DFT results

* Ca4PBr5 [C2/m], (010) surface, 6.2 Å film: r2SCAN+SOC (remark: doubtful: it includes the strain energy of another functional's geometry) surface energy 0.6 J m-2
* MgLaSn [P4/nmm], (100) surface, 18.4 Å film: MACE-MPA-0 (machine-learned potential) surface energy 0.8 J m-2